Simulation summary

r2SCAN+rVV10 with HSE06 band edges gives LiO(10-12) on top of Ge(100), lattice match 2 a VBM of LiO relative to Ge of -2.57 eV and a CBM of LiO relative to Ge of 1.12 eV.
HSE06 with r2SCAN's spin-orbit shift gives a bilayer with SrFI on top of PtTeS a calculated E<sub>g</sub>(PtTeS) of 1.23 eV and a calculated E<sub>g</sub>(SrFI) of 5.42 eV.
DFT (r2SCAN) gives tetragonal Al1 Cr4 [I4/m, No. 87] a D<sub>calc</sub> of 5.91 g cm⁻³, an energy above the lowest-energy combination of other phases of -21 meV/atom and a cohesion energy of 3.62 eV atom⁻¹.
r2SCAN+rVV10 predicts that orthorhombic CsPbBr<sub>3</sub>(010)/Si(100) has a minimum interfacial distance of 2.30 Å and an interface dipole (ID) of 0.893 eV.
r2SCAN with HSE06 band edges gives CuMo on amorphous Al2O3 (remark: a learned potential made the glass; doubtful) a barrier height Φ<sub>Bp</sub> of 4.42 eV.
HSE06 + SOC predicts that Ge/Si0.4375Ge0.5625 on Ge(001) has a CBM of Si<sub>0.4375</sub>Ge<sub>0.5625</sub> relative to Ge of -0.274 eV, a VBM of Ge relative to Si<sub>0.4375</sub>Ge<sub>0.5625</sub> of 0.258 eV, a calculated E<sub>g</sub>(Ge) of 0.716 eV and a calculated E<sub>g</sub>(Si<sub>0.4375</sub>Ge<sub>0.5625</sub>) of 0.699 eV.
r2SCAN+rVV10 gives bilayer CrPS3 an out-of-plane interlayer stiffness of 54.9 GPa/nm, a shear stiffness K<sub>s</sub> of 12.4 GPa/nm and an interlayer gap between outermost atomic planes of 3.28 Å.
DFT (r2SCAN) predicts that S solute in Al at 900 K has a ΔG<sub>seg</sub> (bulk → GB) of -1.02 eV, a strongest segregation energy of -1.35 eV and a solute relaxation volume of 6.94 Å3.
HSE06 + SOC predicts that the In<sub>0.625</sub>Al<sub>0.375</sub>As<sub>0.625</sub>Sb<sub>0.375</sub>/In<sub>0.125</sub>Al<sub>0.8125</sub>Ga<sub>0.0625</sub>Sb heterojunction, (001) orientation, at the in-plane lattice constant of GaSb has a CBM of In<sub>0.125</sub>Al<sub>0.8125</sub>Ga<sub>0.0625</sub>Sb relative to In<sub>0.625</sub>Al<sub>0.375</sub>As<sub>0.625</sub>Sb<sub>0.375</sub> of 0.753 eV, a VBM of In<sub>0.625</sub>Al<sub>0.375</sub>As<sub>0.625</sub>Sb<sub>0.375</sub> relative to In<sub>0.125</sub>Al<sub>0.8125</sub>Ga<sub>0.0625</sub>Sb of -0.210 eV, a calculated E<sub>g</sub>(In<sub>0.625</sub>Al<sub>0.375</sub>As<sub>0.625</sub>Sb<sub>0.375</sub>) of 0.775 eV and a calculated E<sub>g</sub>(In<sub>0.125</sub>Al<sub>0.8125</sub>Ga<sub>0.0625</sub>Sb) of 1.32 eV.
r2SCAN+rVV10 with HSE06 band edges predicts that HfSe2 on ZrSeS has a CBM of HfSe<sub>2</sub> relative to ZrSeS of 0.112 eV.
r2SCAN+rVV10 predicts that RbYS<sub>2</sub>(0001)/CaS(100) has a work of separation of 0.158 J/m2, a minimum interfacial distance of 3.60 Å and an interface dipole (ID) of -0.507 eV.
r2SCAN with HSE06 band edges gives TiGe2 on InAlP2(001) (remark: this method failed a lab check: a barrier's change between two contacts on one III–V crystal; this method failed a lab check: a barrier's change between two nitrides or other such compounds on Si or Ge) a barrier height Φ<sub>Bn</sub> of 1.27 eV and a barrier height Φ<sub>Bp</sub> of 0.966 eV.
r2SCAN+rVV10 with HSE06 band edges gives NaBr(100) on top of TaRuSb(110) a VBM of NaBr relative to TaRuSb of -3.53 eV and a CBM of NaBr relative to TaRuSb of 0.561 eV.
r2SCAN+rVV10 with HSE06 band edges gives a bilayer with WSi<sub>2</sub>N<sub>4</sub> on top of GaSe (remark: this method failed a lab check: barrier for holes) a VBM of GaSe relative to WSi<sub>2</sub>N<sub>4</sub> of -0.625 eV.
r2SCAN+rVV10 gives K<sub>3</sub>Sb(0001)/Bi<sub>2</sub>Te<sub>3</sub>(0001) a work of separation of 0.438 J/m2, a minimum interfacial distance of 3.40 Å and an interface dipole (ID) of -2.11 eV.
r2SCAN+rVV10 with HSE06 band edges predicts that a bilayer with MoSe<sub>2</sub> on top of HfS<sub>3</sub> has a CBM of MoSe<sub>2</sub> relative to HfS<sub>3</sub> of 0.783 eV.